{"compound": "monoclinic HfO2", "space_group": "P21/c", "system": "S on O's site next to Sr on Hf's site, charge +1, spin 1/2, on the O site with 3 Hf at a mean 2.08 Å, about C1 symmetry", "method": "DD-PBE0 on HSE06 geometries", "remark": "this charge is never the stable one", "total net spin on hafnium atoms [electrons]": 0.01, "total net spin on oxygen atoms [electrons]": 0.48, "total net spin on sulfur atoms [electrons]": 0.48, "total net spin on strontium atoms [electrons]": 0.02}